Within transition-state theory on r2SCAN+rVV10, MoO2Cl2 adsorbed on a full inhibitor layer of aniline (bound by aniline → C6H6N* + H*; 4.5 per nm²), less one molecule per cell, on bare C54-TiSi2(001) (1.57 nm² cell) (remark: not checked against measurements; the slab has a lower form; with estimated vibrations) is found to have an activation energy for molecular desorption from the Arrhenius equation at 400 °C of 1.01 eV, a log₁₀ of the Arrhenius prefactor for desorption of the intact molecule, in s⁻¹, at 400 °C of 19.2, a decadic logarithm of the molecular desorption rate constant in s⁻¹ at 250 °C of 9.5, a decadic logarithm of the molecular desorption rate constant in s⁻¹ at 400 °C of 11.7 and a decadic logarithm of the molecular desorption rate constant in s⁻¹ at 550 °C of 13.0. Within LC-ωPBE-D3(BJ)/SMD//B3LYP-D4 with no outer waters, the aqueous conversion of [Bi(C2H3O2)(H2O)6]²⁺ (dodecahedral, singlet, ligand bound by 2 carboxyl O) to [Bi(C2H3O2)(H2O)7]²⁺ (square antiprismatic, singlet, ligand bound by 1 carboxyl O) (balanced by liquid water; ligand, in any protonation state: acetate) (remark: not checked against measurements) is found to have a standard Gibbs energy difference (products − reactants) at 25 °C of 20.2 kJ mol⁻¹. Sb-doped SiGe (F-43m, 7.3×10²⁰ cm⁻³, 3.12% of Ge sites substituted) (periodically doped ordered alloy, neutral impurities, r2SCAN cell parameters from before doping, excluding SOC) was studied in HSE06 on r2SCAN geometries (remark: this method missed its lab check), where its EF − E_VBM equals 1.298 eV, its electron Drude effective mass equals 0.357 mₑ and its unscreened plasma frequency equals 1.68 eV. Within r2SCAN, a suspended (111)-oriented film, 0.48 nm in thickness, of Au [Fm-3m] (2-atomic-layer-thick film) (remark: this method missed its lab check on elements' work functions) is found to have a work function of 5.45 eV. An O atom (bonded to 3 Ga at 1.84 to 1.99 Å) in amorphous Ga2O3 (defect-free, quenched sample 1) was studied in LAK on r2SCAN geometries (remark: such values missed their lab check; a learned potential made the glass; the sign means little, as η is near 1), where its ¹⁷O QCC (C_Q) equals 2.74 MHz. the homogeneous gas-phase ligand-transfer reaction [Ni(allyl)(Cp)] + BH3 → [NiH(Cp)] + BH2CH2CHCH2 was studied in collision-limit rate theory on r2SCAN-D4//ωB97X-D3(BJ) (remark: not checked against measurements; no saddle was found, and the real rate may be far lower; needs a change of spin, so may be far slower), where its log10 of the upper-bound rate coefficient in cm³/(molecule·s) at the high-pressure limit (HPL) for the triplet route at 100 °C equals -22.0, its log10 of the upper-bound rate coefficient in cm³/(molecule·s) at the high-pressure limit (HPL) for the triplet route at 200 °C equals -18.6, its log10 of the upper-bound rate coefficient in cm³/(molecule·s) at the high-pressure limit (HPL) for the triplet route at 300 °C equals -16.4 and its log10 of the upper-bound rate coefficient in cm³/(molecule·s) at the high-pressure limit (HPL) for the triplet route at 400 °C equals -14.8. The reaction La* + 3 F* + TMEDA(g) → La vacancy + LaF3(TMEDA)(g) (TMEDA = tetramethylethylenediamine) at a top La atom (originally bonded to 9 F) on (0001) LaF3 (cell area 1.33 nm²) was studied in ωB97M-V//r2SCAN+rVV10 (remark: not checked against measurements), where its overall reaction energy per atom removed equals 4.64 eV. Within HISS, Sc_i in diamond cubic Si [Fd-3m] (spin magnetic moments of 2 and 3 μB in charge states +1 and 0, respectively) (remark: the spin is unsure; such values missed their lab check) is found to have a reorganization energy in charge state +1, from the optimized geometry of charge state 0 of 0.06 eV, a Huang-Rhys parameter for charge state +1, from the relaxed geometry of charge state 0 of 2.2, an energy of the effective phonon mode at charge +1, 1D configuration coordinate for the +1/0 transition of 29 meV, a reorganization energy in charge state 0, from the optimized geometry of charge state +1 of 0.06 eV, a Huang-Rhys parameter for charge state 0, from the relaxed geometry of charge state +1 of 1.9 and an energy of the effective phonon mode at charge 0, 1D configuration coordinate for the +1/0 transition of 28 meV.